DFT results

compound & symmetry & system & theory & result \\
\hline
Li$_2$MgCdBi$_2$ & No. 115 & Be$_\text{Mg}$ center, substituted fraction x = 1/4 & optPBE-vdW & calculated gap between filled and empty levels 0.000 eV \\
Sn$_5$Si$_3$C$_4$Ge$_4$ & No. 8 & - & PET-MAD-S 1.6 (machine-learned potential) & shear modulus (Hill average) 53.20 GPa; Young's modulus (Hill average) 134.1 GPa; highest zone-centre vibration of the computed cell 732.8 cm⁻¹; energy of mixing from Si2CGe and Sn2CGe in the Pmc21 structure -17.94 meV/atom; Poisson's ratio (Hill average) 0.261; Vickers hardness (empirical estimate) 8.034 GPa \\